| crystal | theory | remark | result |
|---|---|---|---|
| surface reaction CF3C(O)2CHC(CF3)O_ads → CHC(CF3)O_ads + CF3C(O)O_ads over Ru(0001) | harmonic transition-state theory on optB88-vdW//rev-vdW-DF2 | the same calculation in rev-vdW-DF2 missed its lab check on barriers | log10 of the rate constant of the forward reaction in s⁻¹ at 200 °C 8.5; log10 of the rate constant of the forward reaction in s⁻¹ at 300 °C 9.4; log10 of the rate constant of the forward reaction in s⁻¹ at 400 °C 10.0; log10 of the backward rate constant in site⁻¹ s⁻¹ at 300 °C and unit coverages 1.5 |
| surface reaction SiH3OH_ads → SiH3_ads + OH_ads over Mo(110) | harmonic transition-state theory on optB88-vdW//rev-vdW-DF2 | the same calculation in rev-vdW-DF2 missed its lab check on barriers; it probably has a faster way to split | log10 of the rate constant of the forward reaction in s⁻¹ at 200 °C 6.4; log10 of the rate constant of the forward reaction in s⁻¹ at 300 °C 7.5; log10 of the rate constant of the forward reaction in s⁻¹ at 400 °C 8.3; log10 of the backward rate constant in site⁻¹ s⁻¹ at 300 °C and unit coverages 4.6; reactive sticking coefficient at 300 °C (log10) 0.0 |
| the reaction PF2O* → PF2* + O* on Rh(211) | harmonic transition-state theory on rev-vdW-DF2 | this method missed its lab check on barriers | log10 of the rate constant of the forward reaction in s⁻¹ at 200 °C 3.8; log10 of the rate constant of the forward reaction in s⁻¹ at 300 °C 5.4; log10 of the rate constant of the forward reaction in s⁻¹ at 400 °C 6.5; log10 of the backward rate constant in site⁻¹ s⁻¹ at 300 °C and unit coverages 7.6 |
| BHF(ads) → BF(ads) + H(ads) on the Ir(111) surface | harmonic transition-state theory on RPBE//rev-vdW-DF2 | the saddle is mainly another motion than the bond's breaking | log10 of the rate constant of the forward reaction in s⁻¹ at 200 °C 11.5; log10 of the rate constant of the forward reaction in s⁻¹ at 300 °C 11.6; log10 of the rate constant of the forward reaction in s⁻¹ at 400 °C 11.7; log10 of the backward rate constant in site⁻¹ s⁻¹ at 300 °C and unit coverages 0.2 |